DFT results

r2SCAN on r2SCAN+rVV10 geometries predicts that a surface Mo atom (bonded to O and 10 Mo, and to C of the adsorbate; 1.1 Å below the adsorbate-free surface's top heavy atom; one of 2 alike) beside intact adsorbed hexafluorobutadiene on Mo(110) surface with a 1/2 ML (2×1) oxygen overlayer in threefold sites (0.89 nm⁻² coverage) (remark: a bond of the surface opens) has a ground-state QTAIM charge of Mo of 0.56 e and a final-state Bader charge of Mo, including the core-hole charge of 0.11 e. transition-state theory on rev-vdW-DF2//r2SCAN+rVV10 gives the reaction O-H* + AlCl3 → O-AlCl2* + HCl at a full inhibitor layer of (dimethylamino)trimethylsilane (bound by SiMe3(NMe2) + H* → SiC3H9* + C2H7N; 2.8 per nm²) on amorphous SiO₂ surface with an OH density of 4.1 nm⁻² (at a gas pressure of 10 Pa, in a 1.45 nm² simulation cell) (remark: not checked against measurements; one patch of a glass that a learned potential made; the slab has a lower form; with estimated vibrations) a log10(k/s⁻¹) from the adsorbed state at 250 °C of 0.3. harmonic free energies on RPBE//rev-vdW-DF2 gives atomic I overlayer on the Co-Si co-terminated (110) face of CoSi₂ (periodic surface cell of 1.21 square nanometres) (remark: not checked against measurements; rough, and ignores reactions) an equilibrium areal density of the adsorbate at 200 °C and an I2 pressure of 10 Pa of 4.9 per nm², an equilibrium areal density of the adsorbate at 300 °C and an I2 pressure of 10 Pa of 4.9 per nm² and an equilibrium areal density of the adsorbate at 400 °C and an I2 pressure of 10 Pa of 4.1 per nm². ωB97M-V//r2SCAN+rVV10 predicts that the reaction N-H* + Hf(MeCp)2Me(OMe) → N-Hf(MeCp)2Me* + MeOH (with that N pulled off the surface, so that the unit has no bond to the surface; Hf(MeCp)2Me(OMe) = methoxo(methyl)bis(methylcyclopentadienyl)hafnium) on AlN(0001) with 3/4 ML NH₂ and 1/4 ML NH₃ on the top-layer Al atoms (1.00 nm² periodic slab model) (remark: not checked against measurements; a product has no bond to the surface, and might desorb; the polar slab has an unscreened field) has a reaction energy from the separated reactants to the adsorbed products of 1.04 eV, a reaction energy from the separated reactants to the separated products of 1.56 eV and a gaseous product desorption energy of 0.53 eV. rev-vdW-DF2//r2SCAN+rVV10 predicts that the reaction Cl* + H* → HCl(g) (recombinative desorption) at the two atoms of one dimer (Si-Cl and Ge-H) on pseudomorphic Si₀.₇₅Ge₀.₂₅(001)-2×1 on the Si lattice (−1.0% strain), with co-adsorbed H on sites surrounding the reaction site (2.36 nm² simulation cell) (remark: not checked against measurements; one random arrangement of the alloy) has an energy change of reaction, final state = separated products of 2.32 eV. ωB97M-V//ωB97X-D3(BJ) predicts that gaseous MoCl4(OMe) (name: tetrachloro(methoxo)molybdenum) has a positive-ion energy change on relaxing from the neutral's geometry of -0.38 eV and an anion energy change on optimisation from the neutral molecule's geometry of -0.51 eV. HSE06 predicts that Mn on Ga's site in beta-Ga2O3 in C2/m (charge 0, spin 2, on the Ga site with 6 O at a mean 2.00 Å, about C1 symmetry, nucleus: Ga with 4 O at 1.83 to 1.87 Å, 3.28 Å from the atom with the most spin, mean of 2 alike) (remark: the isotropic part lacks core polarization) has a principal value of A(⁶⁹Ga) closest to zero of 5.83 MHz, an intermediate-magnitude principal value of the ⁶⁹Ga hyperfine tensor of 5.89 MHz and a largest-magnitude principal value of the ⁶⁹Ga hyperfine tensor of 7.99 MHz. HSE06 on r2SCAN geometries predicts that an O atom (of a hydroxyl; neighbours Ga at 1.83 Å (which has 4 O), Zn at 2.00 Å (4 O); H at 1.035 Å; 1.04 Å from the defect) at interstitial H (charge +1; as a hydroxyl; nearest metals Ga at 2.3 Å, Zn at 2.3 Å, Ga at 2.4 Å, Ga at 2.6 Å and Zn at 2.8 Å) in amorphous Ga-Zn oxide (Ga:Zn = 1:1) (remark: such values missed their lab check; a learned potential made the glass) has a ¹⁷O quadrupolar coupling constant C_Q of 4.31 MHz and an EFG asymmetry parameter η of 0.65.